First-principles data

| Crystal | Symmetry | Functional | Result |
|---|---|---|---|
| AuIn2Ni | Imm2 | r²SCAN | average partial charge on nickel by Bader partitioning -0.26 e; average partial charge on gold by Bader partitioning -0.67 e; average partial charge on indium by Bader partitioning 0.46 e |
| Co8Ga | I4/mmm | r²SCAN | average partial charge on cobalt by Bader partitioning -0.02 e; average partial charge on gallium by Bader partitioning 0.18 e |
| Bi2K8Po | Immm | r2SCAN+rVV10 | convex hull distance ΔE_hull 2 meV/atom; crystal binding energy relative to isolated atoms 2.01 eV per atom; mass per unit volume 3.43 g/cm³; formation energy with SOC -0.632 eV per atom |
| Ca6HNPb2 | Fm-3m | r²SCAN | 6s-projected electron count per Pb site in the occupied bands 1.7; occupied Pb 6s band centre relative to the VBM -8.04 eV; 6p-projected electron count per Pb site in the occupied bands 4.5; occupied Pb 6p band centre relative to the VBM -1.17 eV; 2p-projected electron count per N site in the occupied bands 4.9; occupied N 2p band centre relative to the VBM -2.68 eV |
| La8P3STe4 | R-3m | r2SCAN+rVV10 | density of states at the Fermi level 0.39 per eV per atom |
| TaNbW4 | C2/m | r²SCAN | shear modulus of elasticity 125 GPa; modulus of elasticity 325 GPa; negative ratio of transverse to axial strain 0.30; mass per unit volume 16.9 g/cm³; hydrostatic bulk modulus 273 GPa; elastic anisotropy index Aᵁ 0.07 |
| Y4TeS2 | R-3m | r2SCAN+rVV10 | μ_0M 0.015 T; spin polarization of the density of states at the Fermi level 50 % |
| IrMgScSn | F-43m | r²SCAN | bulk/shear modulus ratio 3.05; longitudinal speed of sound 4.54 km s⁻¹; sound velocity v_T (shear mode) 2.17 km s⁻¹; Debye velocity 2.44 km s⁻¹; Debye temperature 279 K; κ_min 0.73 W/(m K) |
| Mn6Ti5W | Cmmm | r²SCAN | EFG tensor eigenvalue V_zz for W -1.08 ×10²¹ V/m²; (V_xx − V_yy)/V_zz at the W site 0.42 |
| Hf3VGa2N2 | P3m1 | r²SCAN | plasma frequency 3.00 eV; √⟨v_F²⟩ 4.24 ×10⁵ m/s; resistivity–mean free path product (ρλ) 28.0 ×10⁻¹⁶ Ω m²; ω_p,min 0.69 eV; highest plasma frequency ω_p in any direction 3.64 eV; figure of merit ρλ along the optimal transport axis 19.5 ×10⁻¹⁶ Ω m² |
| B2MgRh3 | P6/mmm | r²SCAN | average partial charge on magnesium by Bader partitioning 1.63 e; average partial charge on rhodium by Bader partitioning -0.55 e; average partial charge on boron by Bader partitioning 0.01 e |
| CaCu6Y2 | P6/mmm | r²SCAN | bulk modulus 77 GPa |